Within DFT (r2SCAN), a Ti dopant on a Hf site complexed with a H interstitial in hafnon (hafnium silicate) (lowest-energy configuration for each charge state) (remark: the supercell may bias an open shell's anisotropy; not checked against measurements) is found to have a minimum principal component of the elastic dipole tensor for q = 0 (positive = expansive) of -1.8 eV, a middle principal value of the elastic dipole tensor P_ij at q = 0 (positive = expands the crystal) of 0.0 eV and a largest principal value of the elastic dipole tensor in charge state 0 (positive for lattice expansion) of 3.5 eV. Within DFT (r2SCAN), a vacancy of C next to a vacancy of Si in 4H-SiC (space group P63mc) (in its lowest form at each charge) (remark: not checked against measurements) is found to have a lowest principal value of the force dipole tensor at defect charge q = -1, Fermi level at the top of the valence band (positive when it dilates the crystal) of -7.8 eV, a median eigenvalue of P_ij for q = -1 and E_F = E_v (positive = lattice expansion) of 0.4 eV and a maximum eigenvalue of the elastic dipole tensor P_ij for q = -1 and E_F = E_VBM (positive = expansive) of 5.9 eV. Within DD-r²SCAN, a F dopant on an O site complexed with a Nb dopant on a Hf site in baddeleyite-type hafnium oxide (lowest-energy configuration for each charge state) (remark: the supercell may bias an open shell's anisotropy; not checked against measurements) is found to have a lowest principal value of the force dipole tensor at defect charge q = +1, Fermi level at the top of the valence band (positive when it dilates the crystal) of -6.0 eV, a median eigenvalue of P_ij for q = +1 and E_F = E_v (positive = lattice expansion) of -1.1 eV and a maximum eigenvalue of the elastic dipole tensor P_ij for q = +1 and E_F = E_VBM (positive = expansive) of 1.6 eV. Within DFT (r2SCAN), a Mn dopant on a Ga site complexed with a N vacancy in alpha-gallium nitride (lowest-energy configuration for each charge state) (remark: not checked against measurements) is found to have a lowest principal value of the force dipole tensor at defect charge q = -1, Fermi level at the top of the valence band (positive when it dilates the crystal) of -9.6 eV, a median eigenvalue of P_ij for q = -1 and E_F = E_v (positive = lattice expansion) of -3.6 eV and a maximum eigenvalue of the elastic dipole tensor P_ij for q = -1 and E_F = E_VBM (positive = expansive) of 2.8 eV. A Cl dopant on an O site complexed with a Zn dopant on a Ga site in beta-gallium oxide (lowest-energy configuration for each charge state) was studied in HSEsol (remark: not checked against measurements), where its minimum principal component of the elastic dipole tensor for q = 0 (positive = expansive) equals 10.6 eV, its middle principal value of the elastic dipole tensor P_ij at q = 0 (positive = expands the crystal) equals 13.5 eV and its largest principal value of the elastic dipole tensor in charge state 0 (positive for lattice expansion) equals 14.4 eV. Within DFT (r2SCAN), a Sr dopant on a Hf site complexed with an O vacancy in ordered Hf₀.₅Zr₀.₅O₂ (space group Pc, no. 7) (atomically ordered alloy, global-minimum geometry for each charge state q) (remark: not checked against measurements) is found to have a minimum principal component of the elastic dipole tensor for q = 0 (positive = expansive) of 9.4 eV, a middle principal value of the elastic dipole tensor P_ij at q = 0 (positive = expands the crystal) of 11.6 eV and a largest principal value of the elastic dipole tensor in charge state 0 (positive for lattice expansion) of 16.0 eV. Interstitial Co in Si2N2O (space group Cmc21) (in the lowest form on its migration path) was studied in DFT (PBEsol) (remark: a rival form or path lies close; the supercell may bias an open shell's anisotropy; not checked against measurements), where its lowest principal value of the force dipole tensor at defect charge q = +1, Fermi level at the top of the valence band (positive when it dilates the crystal) equals -9.1 eV, its median eigenvalue of P_ij for q = +1 and E_F = E_v (positive = lattice expansion) equals -7.8 eV and its maximum eigenvalue of the elastic dipole tensor P_ij for q = +1 and E_F = E_VBM (positive = expansive) equals -4.5 eV. A Sc dopant on a La site complexed with a La vacancy in hexagonal lanthanum oxide (space group P3̄m1, no. 164) (at the global minimum of its migration energy profile) was studied in hybrid DFT (HSE06) (remark: a rival form or path lies close; not checked against measurements), where its lowest principal value of the force dipole tensor at defect charge q = -3, Fermi level at the top of the valence band (positive when it dilates the crystal) equals -0.3 eV, its median eigenvalue of P_ij for q = -3 and E_F = E_v (positive = lattice expansion) equals 3.2 eV and its maximum eigenvalue of the elastic dipole tensor P_ij for q = -3 and E_F = E_VBM (positive = expansive) equals 3.9 eV.